[PBEsol] CaIrAl4Si2 in P4/mmm, Pb substituting for Si, 1 in 8: substitution energy = 1.25 eV
[SevenNet-0 (machine-learned potential)] tetragonal STO, oxygen-site sulfur (S_{O}) (6-fold site), 1 of 24 replaced: substitution energy = 3.87 eV
[HSE06] tetragonal Ga2Se2Te in I41md, No. 109, selenium-site arsenic (As_{Se}), 1 of 12 replaced: substitution energy = 1.87 eV
[r2SCAN+rVV10+SOC] monoclinic Ga6NP2As3 in Pm, No. 6, gallium-site indium (In_{Ga}) (site 6 of 6), 1 of 12 replaced: substitution energy = 0.71 eV
[PBEsol] monoclinic ZrPS in C2/m, No. 12, sulfur-site selenium (Se_{S}), 1 of 10 replaced: substitution energy = 0.58 eV
[r2SCAN] monoclinic BeSb2 in C2/c, No. 15, antimony-site tellurium (Te_{Sb}) (site 2 of 5), 1 of 32 replaced: substitution energy = 0.31 eV
[LDA] Al4TeSe2S in P3m1, I substituting for S, 1 in 4 (remark: doubtful: it includes the strain energy of another functional's geometry): substitution energy = 1.20 eV
[PBEsol] tetragonal Fe2YbGe2 in I4/mmm, No. 139, germanium-site zinc (Zn_{Ge}), 1 of 10 replaced: substitution energy = 1.21 eV
[optB88-vdW] famatinite (Cu3SbS4), antimony-site manganese (Mn_{Sb}), 1 of 4 replaced (remark: doubtful: it includes the strain energy of another functional's geometry): substitution energy = -1.01 eV
[PET-OMat-S (machine-learned potential)] tetragonal Al4Co in I4/mmm, No. 139, aluminum-site gallium (Ga_{Al}) (12-fold site), 1 of 36 replaced: substitution energy = 0.10 eV
[r2SCAN+D3(BJ)] cubic calcium metasilicate perovskite in Pm-3m, No. 221, calcium-site antimony (Sb_{Ca}), 1 of 8 replaced (remark: doubtful: the cell's symmetry or starting geometry may have kept it from a lower structure): substitution energy = 9.97 eV
[BEEF-vdW] orthorhombic In3Pd4MgBa2 in C222, No. 21, barium-site lanthanum (La_{Ba}), 1 of 6 replaced (remark: doubtful: it includes the strain energy of another functional's geometry): substitution energy = -0.05 eV
[HSE06] rhombohedral PtRb4As2 in R-3m, No. 166, arsenic-site tin (Sn_{As}), 1 of 8 replaced: substitution energy = 1.01 eV
[HSE06] orthorhombic InPd2 in Pnma, No. 62, palladium-site gold (Au_{Pd}) (site 1 of 2), 1 of 16 replaced: substitution energy = 0.53 eV
[PBEsol] In4PAs2Sb in I-42m, Ti substituting for In, 1 in 16: substitution energy = 0.34 eV
[r2SCAN+SOC] hexagonal Zr3O in P6322, No. 182, zirconium-site molybdenum (Mo_{Zr}), 1 of 18 replaced (remark: doubtful: it includes the strain energy of another functional's geometry): substitution energy = 1.67 eV
[PET-OMat-S (machine-learned potential)] tetragonal SnZnTl2Se4 in I-42m, No. 121, zinc-site cadmium (Cd_{Zn}), 1 of 4 replaced: substitution energy = 0.11 eV
[PBEsol+D3(BJ)] stannite-type HgCu2GeS4, copper-site lead (Pb_{Cu}), 1 of 8 replaced (remark: doubtful: it includes the strain energy of another functional's geometry): substitution energy = 1.72 eV
[r2SCAN] hexagonal GaAu2Sr in P63/mmc, No. 194, gold-site cadmium (Cd_{Au}), 1 of 16 replaced: substitution energy = 0.58 eV
[HSE06] Ti10Sn7 in P-31m, Sc substituting for Ti (14-fold site), 1 in 20 (remark: doubtful: it includes the strain energy of another functional's geometry): substitution energy = -0.06 eV
[r2SCAN] monoclinic GaTiF5 in C2/c, No. 15, titanium-site scandium (Sc_{Ti}), 1 of 4 replaced (remark: doubtful: it includes the strain energy of another functional's geometry): substitution energy = -1.44 eV
[r2SCAN] orthorhombic CoNbB2 in Pnma, No. 62, cobalt-site zinc (Zn_{Co}), 1 of 8 replaced: substitution energy = 1.26 eV
[PBEsol] orthorhombic HfMnMgSe4 in Imma, No. 74, manganese-site bismuth (Bi_{Mn}), 1 of 4 replaced: substitution energy = 0.30 eV
[MACE-MPA-0 (machine-learned potential)] Cd3SSeTe in P63mc, Br substituting for S, 1 in 6: substitution energy = -0.21 eV
[SOGGA] cubic Mg7Sb in Fm-3m, No. 225, magnesium-site cadmium (Cd_{Mg}) (next to 12 Mg), 1 of 28 replaced: substitution energy = -0.41 eV
[rVV10] orthorhombic WTaS4 in Pmmn, No. 59, tantalum-site niobium (Nb_{Ta}), 1 of 4 replaced: substitution energy = -0.06 eV
[r2SCAN] tetragonal ZnHgCd2S4 in P-4m2, No. 115, sulfur-site tellurium (Te_{S}) (next to 2 Cd and 2 Hg), 1 of 16 replaced: substitution energy = 0.60 eV
[HSE06] monoclinic Pb2OClI in C2/m, No. 12, oxygen-site nitrogen (N_{O}), 1 of 6 replaced (remark: doubtful: it includes the strain energy of another functional's geometry): substitution energy = 4.74 eV
[HSE06+D3(BJ)] trigonal Pt4SSe5Te2 in P3m1, No. 156, tellurium-site arsenic (As_{Te}) (site 1 of 2), 1 of 6 replaced (remark: doubtful: it includes the strain energy of another functional's geometry): substitution energy = 0.00 eV
[MACE-MPA-0 (machine-learned potential)] tetragonal Rh4TiMg3 in P4/mmm, No. 123, rhodium-site palladium (Pd_{Rh}), 1 of 16 replaced: substitution energy = -0.18 eV
[PBEsol] niobium gallium carbide MAX phase in P63/mmc, No. 194, gallium-site cadmium (Cd_{Ga}), 1 of 8 replaced: substitution energy = 1.06 eV
[HSE06] monoclinic Ga2In3As2Sb3 in C2, No. 5, arsenic-site nitrogen (N_{As}) (next to 4 In), 1 of 6 replaced: substitution energy = 2.12 eV